DFT results

S in P3221, -3% uniaxial strain along [1-100]
functional: PBE+D3(BJ)
lowest optical phonon at the zone centre (negative if imaginary): 137.9 cm⁻¹

NiAs-type nickel antimonide, -1% uniaxial strain along [0001]
functional: DFT-PBEsol
lowest optical phonon at the zone centre (negative if imaginary): 132.6 cm⁻¹

Ho2Rh6Co6P7 in P-3
functional: DFT-PBE
volume: 13.5 Å³/atom

rhombohedral tin carbide in R3m, #160
functional: PET-OMAD-S (machine-learned potential)
remark: doubtful: it includes the strain energy of another functional's geometry
formation energy: 1.22 eV/atom

orthorhombic Ru4RhCo3 in Pmm2, #25, -1% biaxial strain in the (001) plane
functional: DFT-PBEsol
lattice constant a: 2.609 Å
lattice constant b: 4.073 Å
lattice constant c: 9.091 Å
density: 11.76 g/cm³
mean distance to the nearest neighbour: 2.527 Å
shortest distance from Co to its first shell of neighbours: 2.506 Å

L10 NiCu in P4/mmm, #123
functional: DFT-PBE
formation energy: 0.05 eV/atom

cubic KPdIn in F-43m, #216
functional: SevenNet-0 (machine-learned potential)
formation energy: -0.09 eV/atom

orthorhombic HfW2TiSi8 in Amm2, #38
functional: PW91
density of states within about 0.4 eV of the Fermi level: 0.413 states/eV per atom